{"compound": "clean InN(0001)-(2×2) with In adatoms", "system": "reaction AlCH3(g) → AlCH3* (adsorption of a growth species), surface cell area 1.30 nm²", "method": "RPBE//r2SCAN+rVV10", "remark": "not checked against measurements; its electronic state is in doubt", "adsorption energy (negative if bound) [eV]": -2.42}
{"compound": "pristine bixbyite-type In2O3(111)", "system": "Si atom (in H2ISi; bonded to 2 H and I, and to O of the surface) of reacted SiH2I2 (split into H2ISi (on O) and I (on In)), at a coverage of 0.56/nm²", "method": "HSE06 ΔSCF on r2SCAN+rVV10 geometries", "remark": "its lab check passed, but had no case like this; other products may be lower", "core-level Si 2p3/2 binding energy (from the vacuum level of the adsorbate-free surface, calibrated to one measured line) [eV]": 107.50}
{"compound": "amorphous 3:1:1 indium-gallium-zinc oxide", "system": "In atom (bonded to 4 O; to 5 O without the defect; 2.55 Å from the defect) at an O vacancy (charge 0; the missing O was bonded to 2 In and 2 Zn; nearest metals Zn at 1.6 Å, Zn at 1.8 Å, In at 1.8 Å, In at 2.5 Å and Zn at 3.7 Å)", "method": "LAK on r2SCAN geometries", "remark": "such values missed their lab check, which had only other elements; a learned potential made the glass", "quadrupole coupling C_Q of ¹¹⁵In [MHz]": 243}
{"compound": "an O vacancy with added 2 H near the interface of Al2O3 on 4H-SiC(0001)", "system": "0.8 Å into the amorphous Al2O3 from interface 1, the Si face, (0001), of 4H-SiC against Al2O3", "method": "HISS", "remark": "one site in one model; the passivant doesn't stay bonded at the defect; the same calculation in HSE06 missed its lab check", "transition level above valence band of 4H-SiC (+4/+2) [eV]": 0.25}
{"compound": "3C-SiC", "space_group": "F-43m", "system": "Ni on Si's site, 3C polytype, charge 0, spin 1, about Cs symmetry, nucleus: Ni with 4 C at 1.95 to 1.96 Å, part of the defect and with the most spin", "method": "HSE06", "remark": "transition-metal guests' couplings missed their lab check; the orbital term is left out, and may be large", "axial ⁶¹Ni hyperfine coupling b (A∥ = a + 2b) [MHz]": 21.2}
{"compound": "clean Ir(111) surface", "system": "Mo atom (in Cl2MoO; bonded to O and 2 Cl, and to 2 Ir of the surface) of the adsorbed product of the step MoO2Cl2 → MoOCl2* + O*, at a coverage of 0.98/nm²", "method": "r2SCAN on r2SCAN+rVV10 geometries", "remark": "the product may have lower forms", "Bader charge of Mo (ground state) [e]": 1.79, "Bader charge of Mo (with the core hole, counting its charge) [e]": 1.33, "adsorbate's gain of Bader electrons with the core hole (which overstates the charge transfer)": 1.25}
{"compound": "wurtzite zinc(II) oxide", "space_group": "P63mc", "system": "substitutional Br on the O site, charge state +1, free-carrier scattering neglected, defect concentration 1 × 10²⁰ cm⁻³", "method": "r2SCAN + T-matrix and Boltzmann transport", "remark": "this method missed its lab check on dopants that give free carriers; the defect's scattering is probably a little low", "lattice thermal conductivity at 300 K (perpendicular to c) [W/(m K)]": 28.8, "lattice thermal conductivity at 300 K (along c) [W/(m K)]": 32.7}
{"compound": "freestanding ZrO2 membrane with (210) faces and 8 cation layers, derived from the antipolar orthorhombic Pbca polymorph", "system": "top and bottom surfaces each with 6 H2O added per 74 Å², Miller indices of the 10.1 × 5.3 × 5.1 Å cell", "method": "one-shot HSE06 on r2SCAN+rVV10 orbitals and geometries", "remark": "not checked against measurements; sensitive to the arrangement of H", "change in ionisation energy from the bare film (from the bulk band edge, mean of both faces) [eV]": 0.16}
{"compound": "bilayer of H-MoSeTe (Se-Mo-Te from the bottom) in AbA CaC stacking", "system": "atomic planes listed from the bottom, A/B/C for anions and a/b/c for cations", "method": "optB86b-vdW", "remark": "not checked against measurements; sensitive to the choice of valence shells", "energy relative to AbA BcB stacking [meV per unit cell]": 8.85, "interlayer spacing between the facing atomic planes [Å]": 3.322}
{"compound": "second transition state in the aqueous cleavage of the Si-H bond of Si(SiH3)F2-H (a cluster model of silicon) by NH2O⁻", "system": "3 further explicit waters, etchant at 1 mol/L, associative path; at this point: Si-O forms and H transfer", "method": "ωB97M-V/SMD//B3LYP-D4", "Si-H Wiberg bond order (bond to the leaving group)": 0.77, "intrinsic atomic orbital charge on the central Si [e]": 1.34, "intrinsic atomic orbital charge on the leaving H [e]": -0.29, "Si-O Wiberg bond order (forming bond)": 0.36}
{"compound": "reaction SiH3N(CH3)2* → N(CH3)2* + SiH3* on Ni/Si-terminated NiSi(111) precovered with 1.9 acac per nm²", "system": "1.54 nm² cell, acac: acetylacetonate", "method": "harmonic transition-state theory on rev-vdW-DF2", "remark": "this method missed its lab check on clean surfaces' barriers; no saddle, and the path may rise further; may be too fast, as any rise to the separated fragments isn't counted", "log10 of the reaction probability per collision from the gas (300 °C, if the layer doesn't block it)": -6.8}
{"compound": "the gas-phase dissociation Mg(OH)(dmap) → Mg(OH) + dmap", "system": "dmap: 1-dimethylamino-2-propoxo", "method": "PBE0-D3(BJ)//ωB97X-D3(BJ)", "remark": "not checked against measurements", "bond dissociation energy at 0 K [eV]": 4.56}
{"compound": "gaseous WCl5(OtBu)", "system": "name: (tert-butoxo)pentachlorotungsten", "method": "ωB97M-V//ωB97X-D3(BJ)", "W 5d share of the extra electron's orbital in the relaxed anion [%]": 64, "Cl 3p share of the extra electron's orbital in the relaxed anion [%]": 33, "root-mean-square radius of the extra electron's orbital in the relaxed anion [Å]": 1.8}
{"compound": "the reaction RhCl(CO)* → RhCl* + CO* on Si-terminated MnP-type RhSi(011) (axes b < a < c) precovered with 15.2 Si per nm²", "system": "1.58 nm² cell", "method": "optB88-vdW//rev-vdW-DF2", "remark": "the same calculation in rev-vdW-DF2 missed its lab check on clean surfaces' barriers; the barrier may be too high, as the path starts above the reactants' lowest state; the clean surface was searched harder than the layer; the clean surface's value is doubtful", "energy of the transition state less that on the clean surface, both relative to the gas [eV]": -0.13}
{"compound": "cubic ZrN (zirconium mononitride)", "space_group": "Fm-3m", "system": "compressed along the [110] axis, cell otherwise free to relax", "method": "r2SCAN", "remark": "past the first instability in r2SCAN", "transverse strain (perpendicular to the load and to [001], at 22% compressive strain) [%]": 13.9, "transverse strain (perpendicular to the load and to [001], at 24% compressive strain) [%]": 15.2, "transverse strain (perpendicular to the load and to [001], at 26% compressive strain) [%]": 16.8, "transverse strain (perpendicular to the load and to [001], at 28% compressive strain) [%]": 18.6, "transverse strain (perpendicular to the load and to [001], at 28.5% compressive strain) [%]": 19.5, "transverse strain (perpendicular to the load and to [001], at 29% compressive strain) [%]": 19.9}
{"compound": "amorphous In-Ga-Zn oxide (In:Ga:Zn = 3:2:1)", "system": "O atom (bonded to 3 In and 1 Ga; 3.10 Å from the defect) at an O vacancy holding one H (charge +1; as H on metal; the missing O was bonded to 4 In; nearest metals In at 2.0 Å, In at 2.2 Å, In at 2.2 Å, In at 2.3 Å and Ga at 3.3 Å)", "method": "r2SCAN", "remark": "not checked against measurements; a learned potential made the glass; without the cell's charged background, about 0.2 eV higher per unit of positive charge; with the core hole its sign may differ", "initial-state O 1s binding-energy shift (relative to its element's mean in the defect-free film) [eV]": 0.37, "initial-state O 1s binding-energy shift (relative to the same atom without the defect) [eV]": 0.07}
{"compound": "gaseous Te(SH)2", "system": "name: bis(sulfanyl)tellurium", "method": "G0W0@ωB97X-D3(BJ)//ωB97X-D3(BJ)", "remark": "not checked against measurements", "binding energy of occupied level 2 (counted from the highest, with levels of like energy grouped) [eV]": 9.7, "binding energy of occupied level 3 (counted from the highest, with levels of like energy grouped) [eV]": 9.9, "binding energy of occupied level 4 (counted from the highest, with levels of like energy grouped) [eV]": 11.7, "binding energy of occupied level 5 (counted from the highest, with levels of like energy grouped) [eV]": 12.3, "binding energy of occupied level 6 (counted from the highest, with levels of like energy grouped) [eV]": 13.9, "binding energy of occupied level 7 (counted from the highest, with levels of like energy grouped) [eV]": 14.7}
{"compound": "an O vacancy near the interface of amorphous HfO2 on amorphous Al2O3", "system": "0.9 Å into the amorphous Al2O3 from interface 1, at a site bonded to 2 Al + 1 Hf", "method": "HISS", "remark": "one site in one model; shallow levels aren't counted; a lower structure may be missing", "stable charge with the Fermi level at the VBM of amorphous HfO2 [e]": 2, "stable charge with the Fermi level at the CBM of amorphous HfO2 [e]": 0.00}
{"compound": "amorphous 10:1:1 indium-gallium-zinc oxide", "system": "Ga atom (with a share of the trapped electrons; neighbours O at 1.84, 1.88 and 1.91 Å; nearest metal In at 2.86 Å; 1.61 Å from the defect) at an O vacancy with one H 2.7 Å away (charge -1; as H on metal; the missing O was bonded to 3 In; the metals nearest to the vacant site are Ga at 1.6 Å, In at 2.1 Å, In at 2.1 Å, In at 2.2 Å and In at 3.9 Å)", "method": "r2SCAN", "remark": "not checked against measurements; a learned potential made the glass; it may ionize in a larger cell; metals trap two of the electrons, and in HSE06 such forms are almost never as stable as charge +1; without the cell's charged background, about 0.2 eV higher per unit of positive charge; with the core hole its sign may differ", "initial-state Ga 1s binding-energy shift (relative to its element's mean in the defect-free film) [eV]": 0.26, "initial-state Ga 1s binding-energy shift (relative to the same atom without the defect) [eV]": 0.34}
{"compound": "reaction Ni(iPr-dad)2(g) + 24 N2O(g) → Ni(s) + 12 CO2(g) + 4 HCN(g) + 14 H2(g) + 24 N2(g)", "system": "iPr-dad: 1,4-diisopropyl-1,4-diazabutadiene", "method": "ωB97M-V with measured sublimation enthalpies", "remark": "this method missed its lab check", "reaction enthalpy at 298 K [eV]": -64.25}
{"compound": "V_O near the a-ZrO2/a-Al2O3 interface", "system": "z = 0.1 Å into a-Al2O3 (z = 0 at interface 1), bonding neighbors: 2 Al, 1 Zr", "method": "HSE06", "remark": "one site in one model", "net spin moment (charge state +2) [μB]": 0.00, "shortest distance across the vacancy, Al-Al (charge state +2) [Å]": 2.62}
{"compound": "bare Cu(100)", "system": "ordered monolayer of the phosphonic acid C6H6F9O3P (R-PO(OH)2 → RPO3H* + ½ H2, R = 1H,1H,2H,2H-perfluorohexyl), 2.63 molecules per nm², 1 per cell", "method": "r2SCAN+rVV10 on rev-vdW-DF2 geometries", "remark": "not checked against measurements", "reaction energy per molecule (from the uncoated surface and the gas, negative if favourable) [eV]": -2.34, "work function of the uncoated surface [eV]": 4.67}
{"compound": "In on As's site near the interface of HfO2 on In-terminated InAs(001)", "system": "5.0 Å into the InAs from interface 2, the lower cation-terminated (001) face of InAs against HfO2, at a site bonded to 4 In", "method": "HISS", "remark": "one site in one model; includes a wider rearrangement of the stack; its depth differs with its charge; the same calculation in HSE06 missed its lab check", "transition level above valence band of InAs (+4/+1) [eV]": 0.03}
{"compound": "wurtzite GaN", "space_group": "P63mc", "system": "Fe on Ga's site next to a vacancy of Ga, in its lowest form at each charge", "method": "r2SCAN", "remark": "the spin is unsure; not checked against measurements", "transition level above valence band (+1/0) [eV]": 0.15, "pressure coefficient of the transition level's height above the valence band (+1/0) [meV/GPa]": -13, "pressure coefficient of the transition level's depth below the conduction band (+1/0) [meV/GPa]": 49}